With HSE06, we obtain for BaBiCaSi in Pmmm a theoretical band gap of 0.00 eV. Calculations on Cs2F6NaRh in Fm-3m (+4.5% equibiaxial strain in (001)) with LDA yield a volume of 16.2 Å³/atom.